First-principles data

formula	space group	system	functional	remark	CBM effective mass [mₑ]
Cd4ZnTe5	Imm2	-	PBE	-	0.06
WTeS	C2/m	-	r²SCAN	doubtful	0.47
CLiNaO$_3$	C2/m	-	PBE	-	0.70
ordered InSe$_{0.5}$S$_{0.5}$	R3m	freestanding sheet, 3-layer	LDA	-	0.15
Ga$_4$MgO$_8$Zn	F-43m	-	PW91	-	0.24
ordered In$_{0.5}$Ga$_{0.5}$Se	P-3m1	freestanding sheet, 3-layer	PBEsol+D3(BJ)	-	0.13
ordered Sb$_2$Se$_{2.5}$S$_{0.5}$	Pmn2$_1$	-	PBE+D3(BJ)	-	0.37
Cs$_5$KSe$_4$Zn	Cc	-	PBE	-	0.30
ordered Si$_{1.5}$Ge$_{0.5}$C	C222$_1$	-	PW91	-	0.24
HfS$_4$Sn	Imma	-	PBE	-	0.19
ordered InTe$_{0.5}$Se$_{0.5}$	R3m	freestanding sheet, 3-layer	revPBE+D3	-	0.14
As$_2$Ge$_3$P$_4$Si$_3$	Cm	-	LDA	-	0.30
BiSbTe$_3$	R3m	freestanding sheet, 2-layer	r2SCAN+rVV10	-	0.11
GeHfN$_8$Si$_4$	Pm	-	GFN1-xTB (tight binding)	doubtful	6.85
rhombohedral Sb$_2$Te$_3$	R-3m	freestanding sheet, 1-layer-thick film	r2SCAN+D3(BJ)	-	0.11
rhombohedral S$_2$W	-	freestanding sheet, 1-layer-thick film	rev-vdW-DF2	-	0.32
β-BrNZr	-	freestanding sheet, 3-layer	PBE+D3(BJ)	-	0.57
ordered SnS$_{0.5}$Se$_{1.5}$	Pm	-	r2SCAN+rVV10	doubtful	0.29
Al$_3$As$_4$Ga$_2$InP$_2$	P1	-	PBEsol	-	0.09
W2SSe3	C2/m	sheet, 1 layer	rev-vdW-DF2	doubtful	0.44
Sn3S2Se4	Cm	-	PBE+D3(BJ)	-	0.29
Au$_2$KNa$_5$O$_2$	I4/mmm	-	PBEsol	-	0.26
GeMgN$_4$SnZn	P1	-	GLLB-SC	-	0.19
GeHfO$_8$SiZr	Pmmm	-	AM05	-	0.31